DFT results

We ran HISS + transition-state theory with a kT/h prefactor on •Si≡(Ge,O,Si) dangling bond near the interface of the HfO2/SiO2/Si0.5Ge0.5(001) stack with the Si0.5Ge0.5 strained to Si (0.4 Å into the Si0.5Ge0.5 from interface 4, the lower (001) face of Si0.5Ge0.5 against SiO2, total charge 0, reaction: among the atoms of Si• + HF, a step that breaks Hf-F and forms Si-F) (remark: one path at one site in one model; a more direct path may be much lower; the products have a lower arrangement; not checked against measurements) and found that its common logarithm of the reverse rate per second at 125 °C is 0.3 and its common logarithm of the reverse rate per second at 400 °C is 5.7.